First-principles data

We ran r2SCAN on the (110) surface of V3Co20B6 in Fm-3m and found that its surface formation energy is 2.82 J m-2.

We ran r2SCAN on the Fe₃Ir₄ (11-1) surface in No. 12 and found that its surface formation energy is 2.63 J m-2.

When the (100) surface of CaNbO3 in Pnma is calculated with PBEsol, the surface formation energy is 1.38 J m-2.

We ran r2SCAN on the Fe₁₃Rh₃ (221) surface in No. 123 and found that its surface formation energy is 2.61 J m-2.

We ran r2SCAN on the (20-1) surface of BiInS2 in P21/m and found that its surface formation energy is 0.37 J m-2.

When the (11-22) surface of TaCu2 in P6/mmm is calculated with r2SCAN, the surface formation energy is 2.39 J m-2.

We ran PBEsol on the Y₃ZnIn₂ (110) surface in No. 123 and found that its surface formation energy is 1.11 J m-2.

We ran r2SCAN on the (211) surface of LaCu in Pnma and found that its surface formation energy is 0.99 J m-2.